Computed values

Task: estimate the r²SCAN result for VAl2Li3O6 (space group C2/m).
Answer: cell volume per atom 8.4 Å3/atom

Task: estimate the r²SCAN result for WGdSi (space group P4/nmm).
Answer: cell volume per atom 19.8 Å3/atom

Task: estimate the r2SCAN+rVV10 result for BiIn16As15 (space group I-43m).
Answer: cell volume per atom 28.7 Å3/atom

Task: estimate the r²SCAN result for Al2BaSe4 (space group Cccm).
Answer: cell volume per atom 29.3 Å3/atom